Computed values

Cu at the (114)[1-10] Σ9 STGB of fcc Rh, solute in place of Rh, solute density per area 3.26 nm⁻² by DFT-r2SCAN => shortest copper-rhodium distance 2.51 angstrom, closest Cu-Cu approach 2.69 angstrom, net Bader charge of the Cu solute atom 0.19 e, solute-induced expansion normal to the boundary (relative to the clean boundary) -0.06 angstrom